First-principles data

Q: What does GGA-PBEsol give for Sc3Ir2Ag (Cmmm)?
A: The volume per atom is 17.1 Å3/atom.

Q: What does HSEsol give for Cd3Ca (#221)?
A: The volume per atom is 24.1 Å3/atom.

Q: What does BEEF-vdW give for τ-MnAl (P4/mmm) (+1% uniaxial strain along [100])?
A: The volume per atom is 13.3 Å3/atom.

Q: What does HSE give for Cr3N (#182)?
A: The volume per atom is 9.7 Å3/atom.

Task: estimate the r²SCAN result for MgAgBr3 (R-3).
Answer: volume per atom 27.1 Å3/atom

Q: What does MS1 give for LaMg2Cu2 (I4/mmm) (remark: doubtful: the cell isn't fully relaxed)?
A: The volume per atom is 20.9 Å3/atom.

Q: What does HSE give for Ti6C (#162)?
A: The volume per atom is 15.6 Å3/atom.

Task: estimate the r2SCAN+D3(BJ) result for Mg2Ca2AsS2Cl (#44).
Answer: volume per atom 21.4 Å3/atom

Task: estimate the OFR2 result for CdHf2N (#63).
Answer: volume per atom 16.0 Å3/atom

Q: What does r2SCAN+rVV10 give for Sn2CuCo (#164)?
A: The volume per atom is 17.3 Å3/atom.

Task: estimate the r²SCAN result for InZn2Ca2 (#71).
Answer: volume per atom 24.2 Å3/atom

Q: What does r²SCAN give for AlZnCa2 (#63)?
A: The volume per atom is 24.8 Å3/atom.